Simulation summary

Tl2Cu2GeTe4 (Fmm2), (110) surface, 8.3 Å film by hybrid DFT (HSE06) -> surface energy 0.13 J/m2
(1 1 0) TiNbMnRu surface (P4mm), 15.0 Å thick layer by DFT-PBEsol -> work function 4.57 eV